As2BaHfO8 in P-3m1 | optPBE-vdW | enthalpy of formation -2.35 eV/atom